Calculated properties

| Formula | Space group | System | Theory | Remark | Result |
|---|---|---|---|---|---|
| HgPbSTe | P3m1 | - | rSCAN | - | electronic density of states near the Fermi level (within about 0.2 eV) 0.038 states/eV per atom |
| tetragonal NbZrO4 | P-4m2, no. 115 | - | PBEsol | - | electronic density of states near the Fermi level (within about 0.2 eV) 0.636 states/eV per atom |
| trigonal PtVCSn | P3m1, no. 156 | under 12 GPa pressure | PBEsol | - | electronic density of states near the Fermi level (within about 0.2 eV) 0.575 states/eV per atom |
| hexagonal Ti2Nb3N5 | P-6m2, no. 187 | under biaxial strain of -0.8% in the (0001) plane | LDA | - | electronic density of states near the Fermi level (within about 0.2 eV) 0.478 states/eV per atom; strain energy 3.181 meV atom⁻¹; half-trace of the in-plane stress tensor (compression negative) -6.151 GPa |
| trigonal WPtS2Se2 | P-3m1, no. 164 | - | revPBE | doubtful | electronic density of states near the Fermi level (within about 0.2 eV) 0.196 states/eV per atom |
| rhombohedral VMoN2 | R-3m, no. 166 | - | LAK | - | electronic density of states near the Fermi level (within about 0.2 eV) 0.786 states/eV per atom; avg. Fermi velocity vF 4.103 10⁵ m/s |
| tetragonal RuCoNi | I4mm, no. 107 | - | PBEsol | - | electronic density of states near the Fermi level (within about 0.2 eV) 1.437 states/eV per atom; avg. Fermi velocity vF 2.953 10⁵ m/s; spin polarization near the Fermi level -4.03 %; Drude plasma energy ħω_p averaged over directions 6.082 eV; in-plane Drude plasma frequency 6.508 eV; c-axis Drude plasma frequency 5.124 eV |
| rhombohedral GeSiCSn | R3m, no. 160 | [1-100]–[11-20] shear strain: +3% | PBE | - | electronic density of states near the Fermi level (within about 0.2 eV) 0.036 states/eV per atom; strain energy 3.679 meV atom⁻¹; stress in shear 2.037 GPa |
| InNbS3 | - | freestanding sheet, under an in-plane biaxial strain of +0.75% | PBE | doubtful | electronic density of states near the Fermi level (within about 0.2 eV) 0.368 states/eV per atom |
| trigonal GaAlBi2 | P3m1, no. 156 | -2.4% strain applied along the [0001] axis | PBE | doubtful: the k-mesh, or the interpolation on it, may be too coarse | electronic density of states near the Fermi level (within about 0.2 eV) 0.048 states/eV per atom |
| fcc Al | - | - | LDA | - | electronic density of states near the Fermi level (within about 0.2 eV) 0.387 states/eV per atom; avg. Fermi velocity vF 15.03 10⁵ m/s |
| tetragonal Zn2TiMnO6 | P4/mmm, no. 123 | at the lattice parameters of Cd2TiMnO6 | PBE+U | doubtful | electronic density of states near the Fermi level (within about 0.2 eV) 0.238 states/eV per atom; spin polarization near the Fermi level 22.61 % |
| Rh2PtNi | P3m1 | - | LDA | - | electronic density of states near the Fermi level (within about 0.2 eV) 1.953 states/eV per atom; avg. Fermi velocity vF 2.574 10⁵ m/s; spin polarization near the Fermi level -5.36 %; maximum spin magnetic moment on a single atom 0.423 μB |
| FePtNi4 | P3m1 | - | PBE | - | electronic density of states near the Fermi level (within about 0.2 eV) 1.383 states/eV per atom; spin polarization near the Fermi level -74.30 %; maximum spin magnetic moment on a single atom 2.581 μB |
| orthorhombic SnGe9 | Imm2, no. 44 | - | LDA | - | electronic density of states near the Fermi level (within about 0.2 eV) 0.025 states/eV per atom |
| tr3-CaSi2 | - | under biaxial strain of -2.4% in the (0001) plane | PBE | - | electronic density of states near the Fermi level (within about 0.2 eV) 0.217 states/eV per atom; avg. Fermi velocity vF 4.126 10⁵ m/s; strain energy 13.40 meV atom⁻¹; half-trace of the in-plane stress tensor (compression negative) -4.180 GPa |